## AlB2-type magnesium diboride, Na on the Mg site, 1 out of 8
r²SCAN results
electronic DOS in a window of about ±0.4 eV centered on the Fermi energy: 0.217 states/eV per atom

## SnGe4Si in P1, neutral Ge-on-Si antisite (next to 2 Ge and 2 Sn), 24-atom host supercell
r²SCAN results
electronic DOS in a window of about ±0.4 eV centered on the Fermi energy: 0.035 states/eV per atom

## Sr5Ge3 in I4/mcm, Ga on the Ge site (8-fold site), 1 out of 12
rev-vdW-DF2 results
electronic DOS in a window of about ±0.4 eV centered on the Fermi energy: 0.647 states/eV per atom

## Mg7YZn5 in Cm, neutral Zn-on-Mg antisite (next to 7 Mg, 1 Y and 6 Zn), 26-atom host supercell
rev-vdW-DF2 results
electronic DOS in a window of about ±0.4 eV centered on the Fermi energy: 0.317 states/eV per atom

## Ca2GaAl2 in C2/m
MGGAC results
electronic DOS in a window of about ±0.4 eV centered on the Fermi energy: 0.373 states/eV per atom

## Au3AgSn3 in R-3
GGA-PBEsol results
electronic DOS in a window of about ±0.4 eV centered on the Fermi energy: 0.347 states/eV per atom
modulus of rigidity (Hill average): 10.74 GPa
E_Hill: 30.57 GPa
elastic stiffness coefficient c11: 100.4 GPa
elastic stiffness coefficient c12: 71.62 GPa
elastic stiffness coefficient c13: 39.09 GPa

## Ti5Ru4Al in P4/mmm, neutral H interstitial, 40-atom host supercell
HSE results
electronic DOS in a window of about ±0.4 eV centered on the Fermi energy: 0.312 states/eV per atom

## Li2CdGe in Fm-3m, neutral vacant Cd site, 32-atom host supercell
AM05 results
electronic DOS in a window of about ±0.4 eV centered on the Fermi energy: 0.319 states/eV per atom